Computed values

According to rev-vdW-DF2 on r2SCAN+rVV10 geometries, the reaction Zr-O + H2O → Zr-OH + H-O of one molecule with one Zr-O bond in amorphous ZrSiO4 (at one 2.02 Å bond picked for a low product, with the attacked Zr bonded to 6 O, and the leaving O to 3 Zr at angles of 92° and 159° to the bond) (remark: barely checked against measurements; a learned potential made the glass; other bonds change too; probably about 0.2 eV too low, to judge by coupled cluster on molecules; the search is unsure in glasses with a metal; the attacked bond doesn't fully break; a higher saddle may lie on the way) has an ETS (vs. free gas + empty glass) of 0.96 eV.
At the RPBE ΔSCF on r2SCAN+rVV10 geometries level, a surface Ta atom (bonded to 5 N, and to P of the adsorbate; 0.6 Å below the adsorbate-free surface's top heavy atom) beside intact adsorbed PH3 on bare cubic TaN(100), distorted (coverage 0.65 per nm²) (remark: its lab check passed, but had no case like this; the thin slab distorts; the surface is metastable, as it has a lower form; the slab is probably too thin, so it may be 0.4 eV off) shows a Ta 4f7/2 binding energy shift relative to the substrate peak of -0.25 eV.
According to binary-encounter-Bethe (BEB) theory on Hartree-Fock orbitals with an ωB97M-V threshold, gaseous LaCl3(OMe2) (name: trichloro(dimethyl ether)lanthanum) (remark: not checked against measurements; Hartree-Fock's electronic state may differ from DFT's) has a total electron-impact ionization cross section at 12 eV of 0.525 Å², a total electron-impact ionization cross section at 15 eV of 3.38 Å², a total electron-impact ionization cross section at 20 eV of 8.11 Å², a total electron-impact ionization cross section at 30 eV of 14.5 Å², a total electron-impact ionization cross section at 50 eV of 20.1 Å² and a total electron-impact ionization cross section at 70 eV of 21.2 Å².
According to HISS, near-interface Al_In plus H in an a-HfO2/a-In3GaZn2O8 stack (3.3 Å into the a-In3GaZn2O8 from interface 1) (remark: one site in one model; includes a wider rearrangement of the stack; its depth differs with its charge; the same calculation in HSE06 missed its lab check) has a thermodynamic transition level ε(+3/+1) relative to the valence band maximum of amorphous In3GaZn2O8 of 1.03 eV.
According to binary-encounter-Bethe (BEB) theory on Hartree-Fock orbitals with an ωB97M-V threshold, gaseous SnH2F2 (name: difluorodihydridotin) has a peak value of the total electron ionisation cross-section Q_ion of 5.66 Å².
According to r2SCAN meta-GGA, W impurity at the hcp Ru (11-21)[1-100] symmetric tilt GB (GB solute coverage = 1.19 atoms nm⁻²) (remark: this method missed its lab check) has an impurity segregation energy at its preferred segregation site, relative to its preferred site in bulk ruthenium (negative if bound) of -0.17 eV.
According to rev-vdW-DF2//r2SCAN+rVV10, the reaction CH3Cl(g) → CH3* + Cl* (dissociative adsorption; CH3 goes to the Si atom and Cl to the C atom) at an atom of a step's edge and the lower terrace's nearest (bare Si and bare C) on stepped 4H-SiC(000-1) surface with bilayer steps, H-terminated except at the reaction site (surface supercell of 2.62 nm²) (remark: r2SCAN+rVV10 missed its lab check on barriers; a lower path may exist) has a surface reaction barrier from the adsorbed reactant, E_act of 0.47 eV, an ETS − E(separated reactants) of -0.29 eV and a reverse barrier height Eb,rev of 2.25 eV.
According to r2SCAN+rVV10, imidazole adsorbed on bare Cu2O(111) (coverage 0.81 per nm², intact) has an adsorbate net charge from Bader analysis of 0.13 e and a ΔE_vac on adsorption of -1.57 eV.
According to PBE0-D3(BJ)//ωB97X-D3(BJ), the gas-phase dissociation HfH2F → HfHF + H (remark: not checked against measurements; a structure keeps a stray imaginary mode) has a 0 K bond dissociation energy of 3.16 eV.
At the r2SCAN+rVV10 level, a ferroelectric o-phase (Pca21) ZrO2 (001) layer between two grounded V-terminated VN (111) contacts (thickness: 8 cation planes, electrodes: VN (B1) strained to the film, model: abrupt single-domain, P reference: cubic fluorite) (remark: the same calculation in HSE06 missed its lab check; the electrode is strained by up to 5.0%) shows a Φn (P pointing away from the interface) of 1.19 eV, a Schottky barrier for electrons ΦBn (P toward the contact) of 1.39 eV, a hole Schottky barrier height with polarization pointing away from the interface of 3.23 eV and a hole injection barrier at the electrode to which the polarization points of 3.04 eV.
At the transition-state theory on optB88-vdW//r2SCAN+rVV10 level, the reaction SiH2I2 → SiH2I* + I* on bare Cu(111) (0.88 nm² cell, gas at 10 Pa) (remark: r2SCAN+rVV10 missed its lab check on sticking probabilities; an upper limit; no saddle was found; the adsorbed molecule has a nearly broken bond) shows a log10 of the site-normalized net reaction rate in s⁻¹ at 150 °C, with competing channels neglected of 4.2, a log10 of the site-normalized net reaction rate in s⁻¹ at 250 °C, with competing channels neglected of 4.1, a log10 of the site-normalized net reaction rate in s⁻¹ at 350 °C, with competing channels neglected of 3.2 and a log10 of the site-normalized net reaction rate in s⁻¹ at 450 °C, with competing channels neglected of 1.1.
At the r2SCAN-D4//ωB97X-D3(BJ) level, gaseous Mo(cod)⁺ (quartet, cation of: (1,5-cyclooctadiene)molybdenum) (remark: a ground state's spin is unsure) shows a doublet–quartet electronic energy gap (ED − EQ) of 0.10 eV.